Simulation summary

When WO3 (tungsten oxide) in Pm-3m is calculated with DFT (r2SCAN) (remark: doubtful: it includes the strain energy of another functional's geometry), the ΔE relative to P4/ncc is 37.98 meV atom⁻¹.
We ran revTPSS on WSe3 (tungsten selenide) in Pm-3m (remark: doubtful: it includes the strain energy of another functional's geometry) and found that its ΔE relative to P4/ncc is 317.2 meV atom⁻¹.